DFT results

compound, symmetry, functional, E_f [eV atom⁻¹]
Mg3Pt2Sn, Pmc21, r²SCAN, -0.7
La3Ge2Cl, Immm, r²SCAN, -1.4